Computed values

- Ir₂Mn in C2/m, neutral Mn vacancy: r2SCAN net moment change per monovacancy (ΔM_vac) 3.71 Bohr magnetons
- IrLa₂MgO₆ in P2₁/c, neutral O vacancy: r2SCAN net moment change per monovacancy (ΔM_vac) 0.00 Bohr magnetons